Calculated properties

| Compound | Symmetry | Theory | Bulk modulus [GPa] |
|---|---|---|---|
| Cr₃W₃Os₂S₈ | P1 | MACE-MPA-0 (machine-learned potential) | 110 |
| ZrPd2Au | I4/mmm | DFT-PBEsol | 189 |
| Zr4CoAg | P4/mmm | DFT-PBEsol | 121 |
| LaIrGe | P2₁3 | PET-MAD-S 1.6 (machine-learned potential) | 93 |
| Sr2ZnGe2OS6 | P-421m | DFT-r2SCAN | 49 |
| Ti₃Co₂Al₃ | P-62m | DFT-PBEsol | 148 |
| BaMgIn₃ | I-4m2 | DFT-PBEsol | 40 |
| SrCaAuP | Cm | DFT-r2SCAN | 34 |